DFT results

r²SCAN+rVV10//rev-vdW-DF2 gives the elementary step cyclo[C(C(CH)(CH3))CHCHC(CH3)CHCH]* + O* -> cyclo[C(C(CH)(CH3))CHCHC(CH2)CHCH]* + OH* on the Ru(10-11) surface (remark: the same calculation in rev-vdW-DF2 missed its lab check) an activation barrier from the separately adsorbed reactants of 1.09 eV. rev-vdW-DF2 gives CCCHCHCCHO* + O* -> CCCHCHCCO* + OH* on Mo (111) (remark: this method missed its lab check) an activation barrier from the separately adsorbed reactants of 1.05 eV. rev-vdW-DF2 predicts that Ir(CH2CHCH2)(CO)3* + O* -> Ir(CO)3* + CH2CH(CH2)O* on Ir (111) (remark: this method missed its lab check; a bond is so stretched that an adsorbate may be little more than its pieces; a ligand is bound by another atom than usual; the saddle is only one stage's, and another may be higher; the barrier may be far too high, as the path may not begin at the reactant's lowest pose; DFT didn't follow the whole path) has an activation barrier from the separately adsorbed reactants of 2.61 eV. optB88-vdW//rev-vdW-DF2 gives the reaction Rh(CH2CHCHCH2)(Cp)* + O* → Rh(cyclo[CCHCHCHCH])(CH2CHCHCH2)* + OH* on Rh(111) (remark: the same calculation in rev-vdW-DF2 missed its lab check) an activation barrier from the separately adsorbed reactants of 1.28 eV.